Calculations on the reaction Al* + F* + Hacnac(g) → Al(acnac)* + HF(g) (acnac = 4-iminopent-2-en-2-olate) at a top Al atom (originally bonded to 6 F) on 6-fold site of α-AlF₃(011̄2) (in-plane supercell area: 1.92 nm2) with RPBE//r2SCAN+rVV10 (remark: not checked against measurements) yield a reaction energy for uptake of the ligand of 0.25 eV.

With r2SCAN, we obtain for an O atom (bonded to 1 Ga and 2 Zn; 3.39 Å from the defect) at interstitial H (charge -1; as H on metal; nearest metals Zn at 1.6 Å, Zn at 1.7 Å, Zn at 2.8 Å, Zn at 2.8 Å and Ga at 2.9 Å) in amorphous In-Ga-Zn oxide (In:Ga:Zn = 1:3:6) (remark: not checked against measurements; a learned potential made the glass; usually not the lowest form at this charge; includes a lasting rearrangement of the glass; without the cell's charged background, about 0.2 eV higher per unit of positive charge; with the core hole its sign may differ) a ΔE_B(O 1s, initial state) with respect to the pristine-film O average of 0.00 eV and a ΔE_B(O 1s, initial state) with respect to the same site in the defect-free cell of 0.25 eV.

Calculations on the etch step (*Ge)GeHCl2 → *GeH + GeCl2(g) (GeCl2 leaving) on H-terminated Ge(111) (one H per surface Ge atom) (lateral cell size: 1.25 nm²) with rev-vdW-DF2//r2SCAN+rVV10 (remark: r2SCAN+rVV10 missed its lab check on desorption) yield a reaction energy to separated products of 0.90 eV.

With PBE0-D3(BJ)/SMD//B3LYP-D4, we obtain for the reaction HCl + Al(NH₂)₂(NH₃)(NHAl(NH₂)₂(NH₃)) → AlCl(NH₂)₂(NH₃) + Al(NH₂)₃(NH₃) in aqueous solution (pure water as a continuum only, non-dissociated solutes at 1 mol/L) (remark: checked against only a few measurements) a reaction Gibbs energy Δ_rG at 25 °C of -95.5 kJ/mol.